First-principles data

Within r2SCAN+rVV10, a Pca2_1 HfO2 (010) slab in vacuum (2 cation layers) (c as the polar axis, uptake of 2 H2O per surface in a 26 Å² cell) (remark: the same calculation in HSE06 missed its lab check; sensitive to the arrangement of H; the k-mesh can miss a band edge) is found to have an ionisation energy I from bulk E_v (mean of top and bottom faces) of 7.04 eV.